DFT results

amorphous Al2O3 with 7.2 OH per nm², surface O atom (bonded to 3 Al; accepting an H bond from O; 2.9 Å below the adsorbate-free surface's top heavy atom) beside intact adsorbed BCl3, coverage 0.90 per nm² by r2SCAN ΔSCF on r2SCAN+rVV10 geometries (remark: its lab check passed, but had no case like this; one small patch, and a learned potential made the glass; the surface is metastable, as it has a lower form; a bond of the surface opens) => O 1s core-level binding energy (CLBE, from the surface's pre-adsorption vacuum level, aligned to one measured peak) 535.90 eV, O 1s binding energy shift relative to the substrate peak -0.13 eV, ΔBE_initial(O 1s) vs. substrate peak -0.22 eV, final-state contribution to the O 1s core-level shift relative to the substrate peak 0.09 eV
clean W(110), C atom (in CH3; bonded to 3 H, and to 3 W of the surface; one of 2 alike) of reacted HfCp2Me2 (split into C10H10Hf (on W) and 2 × CH3 (on W)), adsorption density 0.88 nm⁻² by PBEsol ΔSCF on r2SCAN+rVV10 geometries (remark: not checked against measurements; other products may be lower) => core-level C 1s binding-energy shift (relative to C bonded to 3 H and Hf in gaseous HfCp2Me2, after adding the adsorbate-free surface's work function) 0.81 eV
F in place of one Si atom 0.6 Å below the Co/Si-terminated CoSi(100) surface, F relaxes off the site by BEEF-vdW on rescaled rev-vdW-DF2 geometries (remark: the same calculation in rev-vdW-DF2 missed its lab check on pure metals; the clean slab may be magnetic; metastable, as the impurity lies lower away from the site) => E_sub (F from HF(g) − ½H2(g), Si to Si(s)) 1.86 eV
SiH3(NiPr2) adsorbed on fluorinated monoclinic HfO2(001), with 7.6 bridging F per nm², coverage 0.95 per nm², intact by ωB97M-V//r2SCAN+rVV10 (remark: not checked against measurements; one of several forms of this termination; the surface is metastable, as it has a lower form) => ΔE_ads (negative means binding) -1.02 eV
a-In–Ga–Zn–O with cation ratio In:Ga:Zn = 3:1:1, O atom (of a hydroxyl; neighbours In at 2.14 Å (which has 6 O), In at 2.34 Å (6 O), In at 2.43 Å (5 O); H at 0.969 Å; 0.97 Å from the defect) at interstitial H (charge +1; as a hydroxyl; nearest metals In at 2.5 Å, In at 2.8 Å, In at 2.9 Å, In at 3.1 Å and In at 3.1 Å) by HSE06 ΔSCF on r2SCAN geometries (remark: a learned potential made the glass; without the cell's charged background, about 0.2 eV higher per unit of positive charge) => O 1s core-level binding energy shift relative to the O average in the defect-free film 1.97 eV
Ge(111) surface covered with adsorbed hydrogen, reaction Cl(g) + H* → HCl(g) (abstraction by a radical) at a surface Ge atom, surface supercell of 1.25 nm² by transition-state theory on RPBE//r2SCAN+rVV10 (remark: r2SCAN+rVV10 missed its lab check on barriers) => log₁₀ of the first-order rate constant for reaction from the adsorbed state, in s⁻¹, at 300 °C 11.1, log₁₀ of the first-order rate constant for reaction from the adsorbed state, in s⁻¹, at 400 °C 11.5, log₁₀ of the first-order rate constant for reaction from the adsorbed state, in s⁻¹, at 500 °C 11.7
amorphous InGaZnO4, In atom (neighbours O at 2.18, 2.20, 2.22, 2.22, 2.25 and 2.32 Å; nearest metal Zn at 3.06 Å; 3.92 Å from the defect) at an O vacancy (charge +1; the missing O was bonded to 2 In and 2 Zn; nearest metals In at 2.1 Å, Zn at 2.4 Å, In at 2.4 Å, Zn at 2.8 Å and Zn at 3.8 Å) by LAK on r2SCAN geometries (remark: not checked against measurements; a learned potential made the glass; it may ionize in a larger cell; the isotropic part lacks core polarization; this form is never the stable one in HSE06) => ¹¹⁵In isotropic hyperfine coupling constant 329 MHz, principal value of A(¹¹⁵In) with the smallest magnitude 326 MHz, principal value of A(¹¹⁵In) with the second-largest magnitude 326 MHz, principal hyperfine parameter A_ii of ¹¹⁵In (largest in magnitude) 336 MHz
α-quartz silica, native O interstitial complexed with a Hf dopant on a Si site, in the q = -2 charge state by r2SCAN meta-GGA (remark: such values missed their lab check; the frozen core may make Si's shifts 10 to 20% too large) => Si 2p binding energy shift relative to defect-free bulk in the initial-state approximation (single atom 1.7 Å from the defect centre) -2.17 eV, Si 2p binding energy shift relative to defect-free bulk in the initial-state approximation (single atom 2.3 Å from the defect centre) -2.02 eV, Si 2p binding energy shift relative to defect-free bulk in the initial-state approximation (single atom 3.1 Å from the defect centre) -2.49 eV